Calculations on P substituting for Al at the coincidence interface of Al-terminated θ-CuAl2(001) with Ti(0001) (one solute atom per 1.08 nm², matched at 3:15 surface cells, rotated by 15°, Ti strained by 0.1% and -3.6%) with r2SCAN (remark: not checked against measurements; an idealized interface, with no sites tried inside the Ti; the partner has distorted; may depend strongly on the coverage; the host has moments that may be an artifact; the interface was relaxed in a higher electronic state; the conductor would break within itself first; the fracture surfaces are metastable) yield a free-surface segregation energy from a substitutional site in bulk CuAl2 (negative if bound) (solute on the Ti fracture surface) of -2.45 eV.